DFT (r2SCAN) gives the (110) surface of Hg$_3$BeS$_4$ (I-42m) (HgBeS$_2$ termination above S and, on the other side, S termination above 2 Hg) a mean surface energy γ of 0.32 J/m2, an energy of filled surface states above the top of the valence band of 0.14 eV and an average isotropic surface stress (positive = tensile) of 0.3 N/m. DFT (r2SCAN) gives the (100) surface of SrAgAl$_6$ (P4/mmm) (SrAgAl$_2$ termination above 4 Al and, on the other side, 4 Al termination above SrAgAl$_2$) a mean surface energy γ of 0.96 J/m2 and an average isotropic surface stress (positive = tensile) of 1.8 N/m. DFT (r2SCAN) predicts that the (101) surface of TiAu2 (I4/mmm) (ending in half a plane of Au over Au and, on the other side, ending in half a plane of Au over Ti) has a mean surface energy γ of 1.87 J/m2 and an average isotropic surface stress (positive = tensile) of 1.1 N/m. r2SCAN+rVV10 predicts that the (001) surface of Y$_4$IrTe$_2$Se (P2/m) (2 Te termination above 2 Y and, on the other side, 2 Y termination above IrSe) has a mean surface energy γ of 1.26 J/m2 and an average isotropic surface stress (positive = tensile) of 0.1 N/m.